First-principles data

According to DFT-PBE, BaFeCoAs2 (I-4m2) (+1% biaxial strain in the (001) plane) has a density of electronic states g(E) within roughly 0.2 eV on either side of the Fermi level of 0.589 states/eV per atom, an energy difference ΔE with respect to the unstrained lattice of 1.745 meV atom⁻¹ and a mean in-plane stress (negative in compression) of 1.392 GPa.